crystal, space group, case, functional, remark, result
La₃TiAl₂O₉, P4/mmm, -, MACE-MPA-0 (machine-learned potential), -, elastic constant C44 117.1 GPa
In₄GaAlN₆, Cm, uniaxial strain ε = -3.6% along [100], PET-MAD-S 1.6 (machine-learned potential), -, volume 14 Å³/atom
VMo₄Si₁₀, I4/mmm, at 7.5 gigapascals, DFT-PBEsol, -, lattice constant a 3.135 Å; lattice constant c 38.69 Å; density 6.248 g/cm³; mean distance to the nearest neighbour 2.538 Å; shortest distance from V to its first shell of neighbours 2.521 Å; longest distance from V to its first shell of neighbours 2.534 Å
Ag₂TaNbO₆, R3, -, DFT (r2SCAN), doubtful: it includes the strain energy of another functional's geometry, formation energy -2.1 eV/atom